Calculated properties

An O atom (in Cl2OV; bonded to V) of the adsorbed product of the step Si-H* + VOCl3 → Si-VOCl2* + HCl on silicon (100) surface in the 2×1 reconstruction with one hydrogen atom bonded to each dimer atom (surface coverage 0.85 nm⁻²) was studied in r²SCAN on r²SCAN+rVV10 geometries (remark: the product may have lower forms), where its ground-state Bader charge of O equals -0.75 e.
Within rev-vdW-DF2, the band of the Mo-O stretch of O bonded to two Al and Mo (mixed with the skeletal bend at Al bonded to six O; one mode per cell) at the reacting site after the step MoF6 → MoF5* + F* on (0001)-oriented α-Al2O3 with a bare surface (slab model with a cell area of 1.4 nm²) (remark: not checked against measurements; the product may have lower forms) is found to have an infrared band strength per cell for out-of-plane polarisation of 17 km/mol.
Within LC-ωPBE-D3(BJ)/SMD//B3LYP-D4, Ge–Ge bond oxidation in Ge(GeH3)3-GeH3 (a germanium cluster model) by H2SO5 in aqueous solution (+3 explicit H2O, [preassociated etchant] = 1 M, one-step oxidation) (remark: this method missed its lab check; the change with temperature is unreliable; ωB97M-V's barriers for Ge and SiGe are far above those from measured etch rates) is found to have a base-10 logarithm of the per-bond Eyring rate in s⁻¹ at 80 °C and a pre-associated etchant concentration of 1 mol L⁻¹ of -12.8 and a base-10 logarithm of the per-bond Eyring rate in s⁻¹ at 130 °C and a pre-associated etchant concentration of 1 mol L⁻¹ of -10.7.
a parallel bilayer of H-WTe2 on GaS sliding from AbbA BcB to AbbA CaC stacking (sites lettered from the bottom, anions in capitals, strained to a common lattice) was studied in optB86b-vdW (remark: not checked against measurements; sensitive to the choice of valence shells), where its interlayer binding energy (in AbbA CaC stacking) equals 21.87 meV/Å², its ΔE_slide out of AbbA CaC stacking equals 22.80 meV per unit cell, its sliding barrier per area (out of AbbA CaC stacking) equals 2.079 meV/Å², its sliding barrier (out of AbbA BcB stacking) equals 8.68 meV per unit cell and its peak interlayer shear stress (out of AbbA CaC stacking) equals 460 MPa.
Within rev-vdW-DF2, an ordered monolayer of the alkene C10H20 (Ge-H* + R-CH=CH2 → Ge-CH2CH2R*, R = octyl) on Ge(111), with one H on each top Ge atom (4.81 molecules per nm², 2 per cell) (remark: this kind of calculation missed its lab check; such changes were mostly too negative) is found to have a work function shift ΔΦ on coating (vacuum-level step, excluding band bending) of -0.88 eV.
the transition state for H diffusion into Sc-terminated ScSi(010) (axes c < a < b, the most weakly bound atom of an adsorbed layer of 10.3 H atoms/nm² (6 per cell), with the others left on the surface, between its most stable site on the surface and that up to 2.15 Å deep) was studied in rev-vdW-DF2, where its z(H) − z(top atoms of clean surface) equals -1.01 Å, its distance from the hydrogen atom to its nearest silicon neighbor equals 1.68 Å, its distance from the hydrogen atom to its nearest scandium neighbor equals 1.90 Å, its r(H···H) to the closest other H in the layer equals 3.66 Å and its partial charge on H from Bader analysis equals -0.71 e.
Within PBEsol on r²SCAN geometries, vacancy-mediated migration of Ni in hexagonal niobium diboride (P6/mmm, #191) (occupying the Nb lattice site, associated with a missing Nb atom) (remark: not checked against measurements; activation energies built on it missed their lab check) is found to have a migration barrier within the (001) plane of 4.96 eV, an upper limit on the migration energy for diffusion in all three dimensions of 7.46 eV and a maximum saddle-point energy of the dopant-moving jumps, with the lowest dopant–vacancy pair as zero of 4.96 eV.
Within PBEsol ΔSCF on r²SCAN+rVV10 geometries, a C atom (in C2H3O; bonded to O and C, and to O of the surface) of reacted acetic acid (split into C2H3O (on O and Pt) and OH (on Pt)) on Pt(111)-(2×2) with 0.25 ML of O in fcc sites (surface coverage 0.94 nm⁻²) (remark: other products may be lower) is found to have a C 1s core-level binding energy (CLBE, Fermi-level reference, aligned to one measured peak) of 286.92 eV.
wurtzite AlN co-doped with Sr (25% of cation sites) and Zr (25% of cation sites) (zero pressure, single Al24Sr12Zr12N48 SQS realization, uniform (no nucleation or domain walls) switching through the layered hexagonal structure) was studied in r²SCAN+rVV10, where its volume per cation at the transition state equals 27.01 Å^3, its c/a at the transition state equals 1.222 and its calculated band-gap energy (at the transition state) equals 1.32 eV.
Within optB88-vdW//rev-vdW-DF2, CH3CH2O(ads) on Rh(111) with an initial EtCp coverage of 1.9 per nm² (periodic surface cell of 1.57 square nanometres) (remark: the same calculation in rev-vdW-DF2 missed its lab check on clean surfaces) is found to have an energy of formation from CH4(g), H2O(g) and H2(g) of 1.28 eV.
An O atom (bonded to 3 In and 1 Zn; 2.76 Å from the defect) at an O vacancy with one H 2.5 Å away (charge -1; as H on metal; the missing O was bonded to 3 In and 1 Zn; the metals nearest to the vacant site are In at 1.6 Å, In at 1.8 Å, Zn at 2.7 Å, In at 2.7 Å and In at 3.3 Å) in amorphous phase of In-Ga-Zn-O with 5:1:3 cation stoichiometry was studied in r2SCAN (remark: such values missed their lab check; a learned potential made the glass; metals trap two of the electrons, and in HSE06 such forms are almost never as stable as charge +1), where its electric quadrupole coupling constant C_Q of the O-17 nucleus equals 2.55 MHz and its quadrupolar asymmetry equals 0.70.
An ordered monolayer of the sulfonic acid C18H38O3S (R-SO3H → RSO3* + ½ H2, R = octadecyl) on clean NiAl(110) surface (packing density 4.33 molecules/nm², 1 per supercell) was studied in optB88-vdW on rev-vdW-DF2 geometries (remark: not checked against measurements), where its monolayer formation energy per molecule from the uncoated substrate and the vapor (negative values favorable) equals -4.08 eV.